Calculated properties

When an O atom (bonded to 2 In and 2 Zn; 3.58 Å from the defect) at interstitial H (charge +1; as a hydroxyl; nearest metals In at 2.5 Å, In at 2.7 Å, In at 2.7 Å, Zn at 2.7 Å and Ga at 2.7 Å) in InGaZnO4 (amorphous, quench rate = 3 K/ps) is calculated with r2SCAN (remark: not checked against measurements; a learned potential made the glass; without the cell's charged background, about 0.2 eV higher per unit of positive charge; with the core hole its sign may differ), the O 1s BE shift (initial state only) vs. mean O BE of the defect-free film is 0.48 eV and the O 1s binding energy shift without final-state effects, relative to the same atom in the absence of the defect is 0.14 eV.